Calculated properties

Within r2SCAN with semicore states, an In atom (bonded to 5 O at 2.00 to 2.38 Å) in InGaZnO$_4$ in the amorphous phase (quenched sample no. 3, free of defects) (remark: such values missed their lab check, which had only other elements; a learned potential made the glass) is found to have a quadrupole coupling C_Q of ¹¹⁵In of 242 MHz.